First-principles data

When Lu2OSeF2 (R-3m) (+1% biaxial strain in the (11-20) plane) is calculated with SevenNet-l3i5 (machine-learned potential), the E_strain is 1.419 meV atom⁻¹ and the average in-plane stress (tensile positive) is 1.500 GPa. When cubic CaSiO3 perovskite (Pm-3m) (+1.5% biaxial strain in the (110) plane) is calculated with r²SCAN, the E_strain is 7.054 meV atom⁻¹ and the average in-plane stress (tensile positive) is 8.053 GPa. When monoclinic In₆P₄SbAs (Cm) (under biaxial strain of -1.5% in the (010) plane) is calculated with SevenNet-0 (machine-learned potential), the E_strain is 3.117 meV atom⁻¹ and the average in-plane stress (tensile positive) is -1.179 GPa. We ran r²SCAN on trigonal Zn₃CdS₃Te (P3m1) (uniaxially strained by -0.75% along [11̄00]) and found that its E_strain is 0.288 meV atom⁻¹ and its stress along the uniaxial loading direction (positive for tension) is -0.532 GPa.